{"formula": "diffusion of Pd along the Cu(111)–β-Si3N4(0001) coincidence boundary", "case": "9:1 coincidence cell, rotation angle 0°, Si3N4 strained by -0.3% and -0.3%", "xc": "PBEsol", "remark": "the same calculation in r2SCAN missed its lab check; an idealized interface", "segregation energy from the Cu lattice interior, most stable bulk site as reference (negative = stable segregation) [eV]": -0.12}
{"formula": "rutile TiO2", "sg": "P42/mnm", "case": "Pd on Ti's site, net spin 1 μB at charge +1 and 0 μB at charge 0", "xc": "HISS", "remark": "the same atoms are lower as another defect; depends on the cell's size; such values missed their lab check", "Eem for electron capture at q = +1 (vertical, if radiative) [eV]": 2.19}
{"formula": "V_O with added F near the a-HfO2/a-SiO2 interface", "case": "in the amorphous SiO2, 1.5 Å away from interface 1", "xc": "TASK", "remark": "one site in one model; the same calculation in HSE06 missed its lab check", "Et − Ev (+1/-1), a-HfO2 [eV]": 4.35}
{"formula": "alpha-Al2O3", "sg": "#167", "case": "(La_Al–Cl_O) defect complex, charge 0, spin 1/2, about C1 symmetry, nucleus: Cl with 3 Al at 2.13 to 2.25 Å and 1 La at 2.61 Å, part of the defect, 2.61 Å from the atom with the most spin", "xc": "r2SCAN on HSE06 geometries", "remark": "this charge is never the stable one; the sign means little, as η is near 1", "quadrupolar coupling constant CQ of chlorine-35 [MHz]": 16.2}
{"formula": "β-Ga2O3", "sg": "#12", "case": "(H_i–Li_Ga) defect complex, charge +1, spin 1, on the Ga site with 4 O at a mean 1.84 Å, about Cs symmetry, nucleus: Ga with 6 O at 1.93 to 2.07 Å, 2.0 Å from the atom with the most spin, mean of 2 alike", "xc": "HSE06", "remark": "the isotropic part lacks core polarization", "principal value of A(⁶⁹Ga) closest to zero [MHz]": -29.0, "⁶⁹Ga principal hyperfine coupling constant (second largest in magnitude) [MHz]": -29.2, "⁶⁹Ga A-tensor eigenvalue of largest magnitude [MHz]": -29.8}
{"formula": "sulfur in-diffusion at Nb(110)", "case": "starting at the energetically preferred surface site and ending at the preferred site in the first 2.15 Å below the surface, 1.6 S atoms/nm²", "xc": "rev-vdW-DF2 + harmonic transition-state theory", "remark": "not checked against measurements", "log10 k (k in s⁻¹) at 200 °C": -16.8, "log10 k (k in s⁻¹) at 300 °C": -11.7, "log10 k (k in s⁻¹) at 400 °C": -8.1}
{"formula": "regular Si–O bond near the SiO2/4H-SiC interface on the polar faces", "case": "1.7 Å into the amorphous SiO2 from interface 1, the Si face, (0001), of 4H-SiC against SiO2, total charge 0, reaction: among the atoms of Si-O + HF, a step that breaks F-H and forms Si-F and O-H", "xc": "HISS", "remark": "one path at one site in one model; a more direct path may be much lower; not checked against measurements", "forward activation energy [eV]": 1.20, "activation energy of the reverse reaction [eV]": 0.20}
{"formula": "orthorhombic (Pca2_1) Hf0.5Zr0.5O2(001) ferroelectric capacitor with Ti-terminated TiC(111) electrodes at zero bias", "case": "8 cation layers, ordered alloy, rock-salt TiC strained to match the film, abrupt interfaces, single domain, polarization referenced to cubic fluorite", "xc": "TASK on r2SCAN+rVV10 geometries", "remark": "the same calculation in r2SCAN+rVV10 missed its lab check; includes any change in the interface's bonding", "change in electron Schottky barrier height on polarization reversal (P away from minus toward the electrode) [eV]": 0.61}
{"formula": "Mo", "sg": "#229", "case": "freestanding (110) thin film (t = 4.91 nm), 22-atomic-layer-thick film", "xc": "r2SCAN", "remark": "this method missed its lab check on elements' work functions", "work function [eV]": 4.60}
{"formula": "In-Ga-Zn oxide (amorphous, 5:1:6 metal atomic ratio)", "case": "O atom (of those within 4 Å) whose 1s level changes most at an O vacancy (charge 0)", "xc": "LAK with a full core hole on r2SCAN geometries", "remark": "such values missed their lab check; a learned potential made the glass; some sites may ionize in a larger cell; some sites include a lasting rearrangement of the glass", "⟨E_onset⟩ of O K-edge XAS over the 5 sites bound to 1 In and 3 Zn (σ = 0.25 Mb, 1 eV smearing, energy scale set by the measured ZnO peak) [eV]": 531.61, "centroid of the O K-edge X-ray absorption spectrum between 528 and 548 eV, broadened by 1 eV, aligned to the experimental peak of ZnO and averaged over 26 sites [eV]": 538.34, "center of gravity of the O K-edge absorption spectrum between 528 and 548 eV (broadened by 1 eV, calibrated against the measured peak of ZnO, lowest of 26 sites) [eV]": 537.80, "O K-edge XANES centroid energy (max. of 26 sites, range 528–548 eV, broadening 1 eV, calibrated to the expt. ZnO peak) [eV]": 538.76, "1σ spread of the O K-edge absorption centroid over 26 sites [eV]": 0.23, "centre of gravity of the oxygen K-edge absorption spectrum in the range 528–548 eV (broadened by 1 eV, calibrated to the experimental ZnO peak), mean for the 3 sites with 1 Ga and 3 Zn nearest neighbours [eV]": 538.50}
{"formula": "gas-phase ligand-exchange reaction RhCl3 + SiH2Cl2 → RhHCl2 + SiHCl3", "xc": "CCSD(T)//ωB97X-D3(BJ)", "remark": "not checked against measurements; a ground state's spin is unsure; its basis overbinds saddles with such heavy atoms, so the barrier is probably too low", "298 K activation enthalpy for the singlet channel measured from the separated-reactant asymptote [kJ mol⁻¹]": -87.9}
{"formula": "isolated slab with 6 metal-atom layers built from bulk antipolar Pbca HfO2 in the (001) orientation", "case": "orientation given for a 10.0 × 5.2 × 5.0 Å bulk cell, uncapped, yttrium doping in the outermost cation plane, 2 Y in place of Hf with 1 oxygen vacancy per 52 Å² cell", "xc": "LDA on r2SCAN+rVV10 geometries", "remark": "the same calculation in r2SCAN+rVV10 missed its lab check; includes a rearrangement of a face with the dopants in the middle", "E_seg(Y) relative to the slab's central layers (negative means segregation is preferred) [eV per Y]": -0.571}